DFT results

At the r2SCAN meta-GGA level, C40 HfSn₂ shows a root-mean-square displacement of Hf along one axis at 0 K of 0.032 angstrom and a root-mean-square displacement of Sn along one axis at 0 K of 0.036 angstrom.
At the r2SCAN meta-GGA level, Y2Cu2O2SeS in P4mm shows a root-mean-square displacement of Y along one axis at 0 K of 0.037 angstrom, a root-mean-square displacement of Cu along one axis at 0 K of 0.058 angstrom, a root-mean-square displacement of O along one axis at 0 K of 0.053 angstrom, a root-mean-square displacement of Se along one axis at 0 K of 0.043 angstrom and a root-mean-square displacement of S along one axis at 0 K of 0.052 angstrom.
According to r2SCAN meta-GGA, α-Ta5Si3 in I4/mcm has a root-mean-square displacement of Ta along one axis at 0 K of 0.027 angstrom and a root-mean-square displacement of Si along one axis at 0 K of 0.045 angstrom.
According to r2SCAN+rVV10, Bi₂SSe₂ in R-3m, No. 166 has a root-mean-square displacement of Bi along one axis at 0 K of 0.037 angstrom, a root-mean-square displacement of Se along one axis at 0 K of 0.045 angstrom and a root-mean-square displacement of S along one axis at 0 K of 0.058 angstrom.
According to r2SCAN meta-GGA, Ga₃Ni₂ in P-3m1, No. 164 has a root-mean-square displacement of Ni along one axis at 0 K of 0.041 angstrom and a root-mean-square displacement of Ga along one axis at 0 K of 0.041 angstrom.
According to r2SCAN+U, Ba₂MnO₇Si₂ in P-42₁m, No. 113 has a root-mean-square displacement of Ba along one axis at 0 K of 0.037 angstrom, a root-mean-square displacement of Mn along one axis at 0 K of 0.045 angstrom, a root-mean-square displacement of Si along one axis at 0 K of 0.043 angstrom and a root-mean-square displacement of O along one axis at 0 K of 0.061 angstrom.
At the r2SCAN meta-GGA level, Li6ZnO4 in P42/nmc shows a root-mean-square displacement of Li along one axis at 0 K of 0.078 angstrom, a root-mean-square displacement of Zn along one axis at 0 K of 0.041 angstrom and a root-mean-square displacement of O along one axis at 0 K of 0.056 angstrom.
According to r2SCAN meta-GGA, Y3(SeO3)4F in P63 has a root-mean-square displacement of Y along one axis at 0 K of 0.038 angstrom, a root-mean-square displacement of Se along one axis at 0 K of 0.040 angstrom, a root-mean-square displacement of O along one axis at 0 K of 0.065 angstrom and a root-mean-square displacement of F along one axis at 0 K of 0.061 angstrom.
According to r2SCAN+rVV10, Br₄ClCs₅ in Immm, No. 71 has a root-mean-square displacement of Cs along one axis at 0 K of 0.053 angstrom, a root-mean-square displacement of Br along one axis at 0 K of 0.060 angstrom and a root-mean-square displacement of Cl along one axis at 0 K of 0.074 angstrom.
According to r2SCAN+rVV10, rock salt GdTe has a root-mean-square displacement of Gd along one axis at 0 K of 0.040 angstrom and a root-mean-square displacement of Te along one axis at 0 K of 0.038 angstrom.
According to r2SCAN+rVV10, CuHo₂KSe₄ in Cmcm, No. 63 has a root-mean-square displacement of K along one axis at 0 K of 0.062 angstrom, a root-mean-square displacement of Ho along one axis at 0 K of 0.035 angstrom, a root-mean-square displacement of Cu along one axis at 0 K of 0.051 angstrom and a root-mean-square displacement of Se along one axis at 0 K of 0.043 angstrom.
According to r2SCAN meta-GGA, AsBeNa in P6₃/mmc, No. 194 has a root-mean-square displacement of Na along one axis at 0 K of 0.072 angstrom, a root-mean-square displacement of Be along one axis at 0 K of 0.068 angstrom and a root-mean-square displacement of As along one axis at 0 K of 0.043 angstrom.
According to r2SCAN meta-GGA, Ba3Rh2O9 in R-3c has a root-mean-square displacement of Ba along one axis at 0 K of 0.038 angstrom, a root-mean-square displacement of Rh along one axis at 0 K of 0.033 angstrom and a root-mean-square displacement of O along one axis at 0 K of 0.060 angstrom.
At the r2SCAN+U level, Cu₂Mn₃NiO₈ in R-3m, No. 166 shows a root-mean-square displacement of Cu along one axis at 0 K of 0.044 angstrom, a root-mean-square displacement of Ni along one axis at 0 K of 0.038 angstrom, a root-mean-square displacement of Mn along one axis at 0 K of 0.036 angstrom and a root-mean-square displacement of O along one axis at 0 K of 0.053 angstrom.
At the r2SCAN meta-GGA level, Cu2FeGeS4 in I-42m shows a root-mean-square displacement of Cu along one axis at 0 K of 0.052 angstrom, a root-mean-square displacement of Fe along one axis at 0 K of 0.048 angstrom, a root-mean-square displacement of Ge along one axis at 0 K of 0.041 angstrom and a root-mean-square displacement of S along one axis at 0 K of 0.050 angstrom.
At the r2SCAN meta-GGA level, BeNa₆S₄ in P6₃mc, No. 186 shows a root-mean-square displacement of Na along one axis at 0 K of 0.070 angstrom, a root-mean-square displacement of Be along one axis at 0 K of 0.072 angstrom and a root-mean-square displacement of S along one axis at 0 K of 0.056 angstrom.